First-principles data

Pd6ZnAl (#65) by r2SCAN -> abs(CQ) for Al 7.72 MHz, highest zero-field quadrupole resonance frequency of the Al nuclei 2.29 MHz
VCoPd (C2/m) by r2SCAN -> abs(CQ) for Co 10.4 MHz, highest zero-field quadrupole resonance frequency of the Co nuclei 2.13 MHz, Vzz(Pd) 1.57 ×10²¹ V/m², EFG asymmetry parameter η at the Pd site 0.71, abs(CQ) for Pd 25.0 MHz, highest zero-field quadrupole resonance frequency of the Pd nuclei 6.95 MHz
ScHfZnGa (#99) by r2SCAN -> abs(CQ) for Hf 356 MHz, highest zero-field quadrupole resonance frequency of the Hf nuclei 76.3 MHz, Vzz(Zn) 2.61 ×10²¹ V/m², EFG asymmetry parameter η at the Zn site 0.00, abs(CQ) for Zn 7.69 MHz, highest zero-field quadrupole resonance frequency of the Zn nuclei 2.31 MHz
Zr4NbNi4P4 (#87) by r2SCAN -> abs(CQ) for Nb 39.8 MHz, highest zero-field quadrupole resonance frequency of the Nb nuclei 6.63 MHz, Vzz(Ni) 2.76 ×10²¹ V/m², EFG asymmetry parameter η at the Ni site 0.02, abs(CQ) for Ni 10.8 MHz, highest zero-field quadrupole resonance frequency of the Ni nuclei 5.41 MHz